La4GeAs2 (space group I-42d), Pb-on-Ge substitution (Pb_Ge), 1 out of 4 by GGA-PBEsol -> energy of substitution 0.70 eV
CaAgZn4 (space group F-43m), Sr substituting for Ca, 1 in 4 by r²SCAN+SOC -> energy of substitution 0.45 eV
Al4CuMo (space group P4/mmm), Mn-on-Cu substitution (Mn_Cu), 1 out of 4 by PET-OMat-S (machine-learned potential) -> energy of substitution 1.17 eV
VZrI6 (space group P-31m), Te-on-I substitution (Te_I), 1 out of 18 by r²SCAN (remark: not the ground state; doubtful: it includes the strain energy of another functional's geometry) -> energy of substitution 1.41 eV
chalcostibite CuSbS2, Ti-on-Cu substitution (Ti_Cu), 1 out of 8 by N12 (remark: doubtful: it includes the strain energy of another functional's geometry) -> energy of substitution -0.43 eV
Pd20Te7 (space group R-3), Al-on-Pd substitution (Al_Pd) (site 1 of 4), 1 out of 20 by r²SCAN -> energy of substitution -0.90 eV
Sc4C3 (space group I-43d), Ag-on-Sc substitution (Ag_Sc), 1 out of 16 by optB86b-vdW (remark: doubtful: it includes the strain energy of another functional's geometry) -> energy of substitution 3.79 eV
orthorhombic PdSe2, Re-on-Pd substitution (Re_Pd), 1 out of 8 by MS1 (remark: doubtful: it includes the strain energy of another functional's geometry) -> energy of substitution 0.51 eV